[G0W0+BSE] LiAlSiGeO6 [P2], +1% biaxial strain in the (010) plane, other dimensions held: binding energy of the lowest direct exciton = 1.316 eV, energy of the lowest bright exciton = 6.779 eV, refractive index at 589 nm with excitons = 1.542
[HSE] TiBiO3 [Pm-3m]: density of states within about 0.2 eV of the Fermi level = 0.416 states/eV per atom
[GGA-PBEsol] potassium hexafluorobromate (KBrF₆) [R3̄m, No. 166] (remark: doubtful): mean electron mass = 3.12 electron masses
[r²SCAN] Au2 In1 La4 Rh1 [R3̄m, No. 166], at 3 GPa: lattice constant a = 5.283 Å, lattice constant c = 25.45 Å, density = 9.455 g/cm³, mean distance to the nearest neighbour = 3.044 Å, shortest distance from La to its first shell of neighbours = 2.843 Å, longest distance from La to its first shell of neighbours = 3.649 Å
[MACE-MPA-0 (machine-learned potential)] B2 Cd1 Ge1 O6 [R3̄, No. 148]: energy of formation = -2.10 eV per atom
[mBEEF] Ni5 Si1 [P6̄2m, No. 189]: volume = 10.3 Å³ per atom
[r²SCAN] Au1 Hf1 Mn1 [I4mm, No. 107] (remark: not the ground state): volume = 17.7 Å³ per atom
[GGA-PBEsol] Pt5 Ta1 [P6̄2m, No. 189]: energy of formation = -0.49 eV per atom
[rVV10] C₆H₁₈I₂N₂Pd [C2/m, No. 12]: calculated band gap = 1.41 eV
[optB88-vdW] B2 PdAl, +0.8% biaxial strain in the (001) plane: density of states within about 0.2 eV of the Fermi level = 0.322 states/eV per atom, mean Fermi velocity = 10.46 10⁵ m/s
[HSE06+D3] SiH3F [P21/c], +2.25% shear strain between [001] and [010]: calculated smallest direct gap = 7.625 eV, energy relative to the unstrained cell = -0.116 meV/atom, shear stress = 0.035 GPa
[r²SCAN] As1 Ir1 La1 [I4₁md, No. 109] (remark: doubtful: the average over energy may be far from the value at the Fermi level itself, and can even change the other way): density of states within about 0.2 eV of the Fermi level = 0.537 states/eV per atom
[r²SCAN] GeSi5 [P3m1], -2.4% uniaxial strain along [11-20]: volume = 20.2 Å³ per atom
[SCAN+rVV10] Pt3Se2 [R32]: energy of formation = -0.13 eV per atom
[GGA-PBEsol] Cr1 Cu5 [P4/mmm, No. 123] (remark: not the ground state; doubtful): volume = 11.3 Å³ per atom
[optB88-vdW] LaRu2Zn2C [P4/mmm]: density of states within about 0.2 eV of the Fermi level = 0.512 states/eV per atom